Calculated properties

amorphous 4:2:3 indium-gallium-zinc oxide, O atom (of a hydroxyl; neighbours In at 2.22 Å (which has 6 O), In at 2.29 Å (6 O), In at 2.36 Å (7 O); H at 0.971 Å; 0.97 Å from the defect) at interstitial H (charge +1; as a hydroxyl; nearest metals In at 2.7 Å, Ga at 2.7 Å, In at 2.8 Å, In at 2.8 Å and Ga at 3.2 Å), 1 eV broadening, energy scale calibrated to ZnO's measured peak by LAK with a full core hole on r2SCAN geometries (remark: such values missed their lab check; a learned potential made the glass) => O K-edge XANES onset energy at σ = 0.25 Mb 533.51 eV, E$_{centroid}$ (O K-edge XAS, 528–548 eV) 538.92 eV, E$_{peak}$ (O K-edge XAS, peak 1 of 2) 535.1 eV, O K-edge XAS peak position (peak 2 of 2) 539.4 eV
amorphous InGaZnO$_{4}$ quenched at 3 K/ps, O atom (of a hydroxyl; neighbours Zn at 1.97 Å (which has 4 O), In at 2.12 Å (6 O); H at 0.971 Å; 0.97 Å from the defect) at interstitial H (charge +1; as a hydroxyl; nearest metals Zn at 2.4 Å, In at 2.7 Å, Zn at 2.9 Å, Ga at 3.0 Å and Zn at 3.0 Å), 1 eV broadening, energy scale calibrated to ZnO's measured peak by r2SCAN with a full core hole (remark: such values missed their lab check; a learned potential made the glass; includes a lasting rearrangement of the glass) => O K-edge XANES onset energy at σ = 0.25 Mb 533.37 eV, E$_{centroid}$ (O K-edge XAS, 528–548 eV) 539.36 eV, E$_{peak}$ (O K-edge XAS, peak 1 of 3) 536.6 eV, O K-edge XAS peak position (peak 2 of 3) 538.9 eV, O K-edge XANES peak position (peak 3 of 3) 546.8 eV
amorphous In-Ga-Zn oxide (In:Ga:Zn = 1:1:4), mean spectrum of 32 random O atoms, defect-free, 1 eV broadening, energy scale calibrated to ZnO's measured peak by LAK with a full core hole on r2SCAN geometries (remark: such values missed their lab check; a learned potential made the glass) => O K-edge XANES onset energy at σ = 0.25 Mb 531.96 eV, E$_{centroid}$ (O K-edge XAS, 528–548 eV) 538.51 eV, energy of the absorption maximum in the single-peaked O K-edge spectrum 534.8 eV
amorphous In-Ga-Zn oxide (In:Ga:Zn = 4:1:1), O atom (neighbours Ga at 1.94 Å (which has 5 O), Zn at 2.05 Å (4 O), In at 2.21 Å (5 O), In at 2.23 Å (6 O); 2.57 Å from the defect) at an O vacancy (charge +2; the missing O was bonded to 3 In and 1 Zn; nearest metals Zn at 2.1 Å, In at 2.4 Å, In at 2.7 Å, In at 2.8 Å and Ga at 3.2 Å), 1 eV broadening, energy scale calibrated to ZnO's measured peak by LAK with a full core hole on r2SCAN geometries (remark: such values missed their lab check; a learned potential made the glass; includes a lasting rearrangement of the glass) => O K-edge XANES onset energy at σ = 0.25 Mb 531.77 eV, E$_{centroid}$ (O K-edge XAS, 528–548 eV) 538.23 eV, E$_{peak}$ (O K-edge XAS, peak 1 of 2) 534.3 eV, O K-edge XAS peak position (peak 2 of 2) 539.3 eV
amorphous 1:3:6 indium-gallium-zinc oxide, O atom (neighbours Zn at 1.82 Å (which has 4 O), Zn at 1.89 Å (4 O), Zn at 1.91 Å (4 O); 2.63 Å from the defect) at an O vacancy (charge +2; the missing O was bonded to 1 Ga and 2 Zn; nearest metals Zn at 1.9 Å, Ga at 2.4 Å, Zn at 2.5 Å, Ga at 2.8 Å and Zn at 3.6 Å), 1 eV broadening, energy scale calibrated to ZnO's measured peak by r2SCAN with half a core hole (remark: such values missed their lab check; a learned potential made the glass) => O K-edge XANES onset energy at σ = 0.25 Mb 531.02 eV, E$_{centroid}$ (O K-edge XAS, 528–548 eV) 539.28 eV, E$_{peak}$ (O K-edge XAS, peak 1 of 3) 534.2 eV, O K-edge XAS peak position (peak 2 of 3) 536.4 eV, O K-edge XANES peak position (peak 3 of 3) 542.9 eV
amorphous 1:3:2 indium-gallium-zinc oxide, O atom (neighbours Ga at 1.85 Å (which has 4 O), Ga at 1.94 Å (4 O), Ga at 1.98 Å (4 O); 2.43 Å from the defect) at an O vacancy (charge +2; the missing O was bonded to 2 In and 1 Ga; nearest metals Ga at 2.0 Å, Ga at 2.4 Å, In at 2.4 Å, In at 3.0 Å and Ga at 3.0 Å), 1 eV broadening, energy scale calibrated to ZnO's measured peak by LAK with a full core hole on r2SCAN geometries (remark: such values missed their lab check; a learned potential made the glass; includes a lasting rearrangement of the glass) => O K-edge XANES onset energy at σ = 0.25 Mb 532.87 eV, E$_{centroid}$ (O K-edge XAS, 528–548 eV) 538.36 eV, E$_{peak}$ (O K-edge XAS, peak 1 of 4) 534.6 eV, O K-edge XAS peak position (peak 2 of 4) 537.4 eV, O K-edge XANES peak position (peak 3 of 4) 543.2 eV, O K-edge XANES peak energy (peak 4 of 4) 545.3 eV
amorphous In-Ga-Zn oxide (In:Ga:Zn = 5:1:3), O atom (neighbours Ga at 1.82 Å (which has 4 O), In at 2.18 Å (6 O), In at 2.21 Å (6 O); 2.76 Å from the defect) at an O vacancy (charge 0; the missing O was bonded to 2 In and 1 Zn; nearest metals In at 1.4 Å, In at 2.1 Å, Zn at 2.2 Å, In at 3.2 Å and Zn at 3.3 Å), 1 eV broadening, energy scale calibrated to ZnO's measured peak by r2SCAN with a full core hole (remark: such values missed their lab check; a learned potential made the glass) => O K-edge XANES onset energy at σ = 0.25 Mb 532.14 eV, E$_{centroid}$ (O K-edge XAS, 528–548 eV) 538.02 eV, E$_{peak}$ (O K-edge XAS, peak 1 of 2) 534.0 eV, O K-edge XAS peak position (peak 2 of 2) 539.2 eV
a-In$_{2}$O$_{3}$, O atom (neighbours In at 2.07 Å (which has 5 O), In at 2.14 Å (5 O), In at 2.18 Å (5 O), In at 2.33 Å (6 O)), defect-free, quenched sample 4, 1 eV broadening, energy scale calibrated to ZnO's measured peak by r2SCAN with half a core hole (remark: such values missed their lab check; a learned potential made the glass) => O K-edge XANES onset energy at σ = 0.25 Mb 531.53 eV, E$_{centroid}$ (O K-edge XAS, 528–548 eV) 538.39 eV, E$_{peak}$ (O K-edge XAS, peak 1 of 2) 533.7 eV, O K-edge XAS peak position (peak 2 of 2) 538.0 eV